Computed values

Sr2YScAg2S2Se4 [C2/m] by LAK (remark: doubtful: it includes the strain energy of another functional's geometry) → ΔEf -1.6 eV per atom
AuGaTe₃ [P1̄], (010) facet, thickness t = 19.2 Å by mBEEF (remark: doubtful: it includes the strain energy of another functional's geometry) → specific surface energy 0.1 J/m²